DFT results

tetragonal RuDyAsO in P4/nmm; hybrid DFT (HSE06); theoretical band gap: 0.0 eV
tetragonal Ni2SrSb2 in P4/nmm, V_Ni^0 (5-fold site), 30-atom cell; MS0; near-Fermi-level density of states (DOS, window half-width ≈ 0.4 eV): 0.537 states/eV per atom
monoclinic AlGa7N5As3 in Cm, V_As^0 (site 3 of 3), 32-atom cell; hybrid DFT (HSE06); near-Fermi-level density of states (DOS, window half-width ≈ 0.4 eV): 0.098 states/eV per atom
Sr4Au2N in I4/mmm, (100) surface, 12.6 Å film; DFT-PBEsol; near-Fermi-level density of states (DOS, window half-width ≈ 0.2 eV): 0.503 states/eV per atom
orthorhombic Zn2Fe in Cmcm; DFT-PBEsol; near-Fermi-level density of states (DOS, window half-width ≈ 0.2 eV): 0.405 states/eV per atom; spin polarization around the Fermi energy: -20.20 %; Hill-averaged shear modulus GH: 53.29 GPa; Hill Young's modulus EH: 140.3 GPa; largest atomic spin magnetic moment: 2.272 Bohr magnetons; Poisson's ratio νH in the Hill approximation: 0.317
ScPt6Zn in P4/mmm, Hg substituting for Zn, 1 in 4; PET-OMAD-S (machine-learned potential); substitution energy E_sub: 1.4 eV
orthorhombic Mo6Ta5Hf in Immm; PET-MAD-S 1.6 (machine-learned potential); Hill-averaged shear modulus GH: 68.30 GPa; Hill Young's modulus EH: 181.7 GPa; Poisson's ratio νH in the Hill approximation: 0.330; polycrystalline longitudinal sound velocity: 4.468 km s⁻¹; transverse sound velocity vt of the polycrystalline aggregate: 2.251 km s⁻¹; Debye temperature (elastic): 292.1 K
monoclinic GaSiGe2C3N in Pm; hybrid DFT (HSE06); bulk modulus: 204 GPa
trigonal triuranium octaoxide in P-31m; PBEsol+U; largest atomic spin magnetic moment: 1.267 Bohr magnetons
tetragonal FeHf4Si in P4/mcc; hybrid DFT (HSE06) (remark: doubtful: it includes the strain energy of another functional's geometry); ΔEf: -0.2 eV per atom
monoclinic PtTe5 (100) in P2/m, 15.3 Å film; HISS (remark: doubtful: it includes the strain energy of another functional's geometry); specific surface energy: 0.3 J/m^2
trigonal GaIn5P6 in P3m1; PBE0; theoretical maximum bandgap in the neighbourhood of the Fermi energy: 1.964 eV; theoretical energy gap between occupied and unoccupied states: 1.964 eV
tetragonal PdTa (110) in P4/mmm, 3.9 Å film; PBEsol+DMFT; theoretical band gap: 0.0 eV
orthorhombic AlPtSc (001) in Pnma, 15.0 Å film; DFT (r2SCAN); specific surface energy: 1.7 J/m^2
monoclinic Hf2ZrSe5S in Cm; SevenNet-0+D3(BJ) (machine-learned potential); Hill-averaged shear modulus GH: 19.15 GPa; Hill Young's modulus EH: 48.18 GPa; highest zone-center phonon frequency of the computed cell: 284.2 1/cm; ΔE_mix vs. P-31m ZrHf2Se6 and P-31m ZrHf2S6: -0.022 meV per atom; Poisson's ratio νH in the Hill approximation: 0.258
MgHfPtPd in F-43m, (110) surface, 6.8 Å film; DFT (r2SCAN); mean nearest-neighbour distance: 2.715 Å; distance between the top and bottom atomic planes of the slab: 5.031 Å; minimum interatomic distance: 2.650 Å
Ta3Nb3Pt2 in R32, (10-10) surface, 10.5 Å film; DFT (r2SCAN); specific surface energy: 2.7 J/m^2
NiAuSn4 in P4/mmm, (101) surface, 7.4 Å film; BEEF-vdW; electron work function: 4.3 eV
hexagonal SrLiP (11-20) in P-6m2, 8.5 Å film; r2SCAN+D4+SOC; ionisation energy: 2.9 eV
trigonal titanium sesquisulfide in P-31c, V_Ti^0 (site 1 of 3), 40-atom cell, Ti-rich; PET-MAD-S 1.6 (machine-learned potential); energy of formation: 3.6 eV
rhombohedral TiP2S6 in R3; HSE06+D3; theoretical minimum direct energy gap: 2.335 eV; hole effective mass mh* harmonically averaged over directions: 1.267 m_0
monoclinic Sn3Ge2Si7 in Cm, V_Si^0 (site 3 of 7), 36-atom cell; DFT (r2SCAN); mean outward NN displacement Δr around the defect: -0.447 Å; largest displacement of a host atom: 1.882 Å
Ir8Mg, thin (110)-oriented layer, about 12 Å thick ({100} on the underlying cubic axes), with Pt for the outermost Ir; DFT-PBEsol; near-Fermi-level density of states (DOS, window half-width ≈ 0.2 eV): 1.138 states/eV per atom
MoW5S3Te9 in P3, close pair; hybrid DFT (HSE06); theoretical maximum bandgap in the neighbourhood of the Fermi energy: 0.426 eV; theoretical energy gap between occupied and unoccupied states: 0.426 eV
orthorhombic Ga3N2P (100) in Imm2, 6.8 Å film; r2SCAN+D3(BJ); specific surface energy: 1.3 J/m^2
orthorhombic AlRu2LaO6 (110) in Pmn21, 8.9 Å film; hybrid DFT (HSE06); electron affinity (EA): 3.7 eV
orthorhombic Ru4OsCrV6 in Immm; hybrid DFT (HSE06); theoretical band gap: 0.0 eV
Ag2Cu3Al2 in P3m1; hybrid DFT (HSE06); ΔEf: 0.0 eV per atom
NbPd9Ag2 in P4/mmm; SCAN+rVV10; near-Fermi-level density of states (DOS, window half-width ≈ 0.4 eV): 0.781 states/eV per atom
tetragonal HfSc4N4 in I4/m; DFT (r2SCAN); V/N: 13 A^3/atom
Hf5C4N in Immm; DFT (r2SCAN); lattice constant a: 3.270 Å; lattice parameter b: 4.612 Å; lattice parameter c: 16.35 Å; ρ: 12.86 g/cm^3; mean nearest-neighbour distance: 2.289 Å; minimum interatomic distance: 2.271 Å
triclinic SnPb7Se8 in P-1, V_Pb^0 (site 2 of 4), 32-atom cell; hybrid DFT (HSE06); theoretical maximum bandgap in the neighbourhood of the Fermi energy: 0.574 eV; theoretical energy gap between occupied and unoccupied states: 0.574 eV